Simulation summary

When GeC$_{5}$Si$_{2}$ (Cm, monoclinic) (uniaxially strained by +2% along [100]) is calculated with LDA, the computed VBM–CBM gap is 1.3 eV.

When Nb$_{4}$CN$_{3}$ (Cmmm, orthorhombic) is calculated with PBE, the density of states within about 0.2 eV of the Fermi energy is 0.413 states/eV per atom.

We ran PBE on L10 TiGa (uniaxially strained by +2.4% along [001]) and found that its computed VBM–CBM gap is 0.0 eV.

We ran HSEsol on trigonal Ge₂SbAlS₅ (P3m1) and found that its computed VBM–CBM gap is 0.6 eV.